First-principles data

crystal; symmetry; method; result
Ti4GeSi7; P-1; PBEsol; "electron phonon coupling lambda 0.20; three lowest branches share of lambda 9 %; superconducting temperature 0.00 K; superconducting temperature anisotropic 0.00 K; Sommerfeld coefficient with phonon enhancement 9.0 mJ/(K² mol of formula units); states of both spins at Fermi level 0.26 per eV per atom"
HfNi2Si2; I4/mmm; r2SCAN; "rms displacement at 298 K (Hf, c) 0.072 Å; rms displacement at 298 K (Hf, perpendicular to c) 0.066 Å; rms displacement at 298 K (Ni, c) 0.077 Å; rms displacement at 298 K (Ni, perpendicular to c) 0.066 Å; rms displacement at 298 K (Si, c) 0.065 Å; rms displacement at 298 K (Si, perpendicular to c) 0.068 Å"